First-principles data

Task: estimate the r2SCAN meta-GGA result for perovskite SrIrO3 [Pnma] (remark: the crystal is unstable).
Answer: energy given off on taking up O2 4.23 eV per molecule

Q: What does r²SCAN+rVV10 give for triclinic CuSe2 (copper diselenide) [P1] (remark: the crystal is unstable)?
A: The energy given off on taking up O2 is 2.77 eV per molecule.

Task: estimate the r²SCAN+rVV10 result for 2H-molybdenum(IV) sulfide [P6_3/mmc].
Answer: energy given off on taking up O2 3.67 eV per molecule and mass that the first step takes up as O2 40.0 %

Q: What does r²SCAN+rVV10 give for Cd3Te2Se [Imm2]?
A: The energy given off on taking up O2 is 3.63 eV per molecule and the mass that the first step takes up as O2 is 14.3 %.

Q: What does r2SCAN meta-GGA give for monoclinic HgAs2S4 [P2_1/c] (remark: the crystal is unstable)?
A: The energy given off on taking up O2 is 3.73 eV per molecule.

Q: What does r2SCAN meta-GGA give for monoclinic ZnTiN2 (zinc titanium nitride) [Cc]?
A: The energy given off on taking up O2 is 6.05 eV per molecule and the mass that the first step takes up as O2 is 34.0 %.

Q: What does r2SCAN meta-GGA give for monoclinic thallium gallium diselenide (species: O2, start: crystal)?
A: The energy given off on taking up O2 is 4.26 eV per molecule and the mass that the first step takes up as O2 is 5.6 %.

Q: What does HSE06 hybrid DFT give for zinc-blende gallium(III) arsenide?
A: The energy given off on taking up O2 is 5.32 eV per molecule and the mass that the first step takes up as O2 is 16.6 %.

Q: What does r²SCAN+rVV10 give for trigonal Mo2S7 [P3] (remark: the crystal is unstable)?
A: The energy given off on taking up O2 is 3.76 eV per molecule.

Task: estimate the r2SCAN meta-GGA result for cubic AcRhO3 [Pm-3m] (remark: the crystal is unstable).
Answer: energy given off on taking up O2 3.42 eV per molecule

Task: estimate the r²SCAN+rVV10 result for monoclinic Li2MgAs2 [C2/m] (remark: the crystal is unstable).
Answer: energy given off on taking up O2 10.07 eV per molecule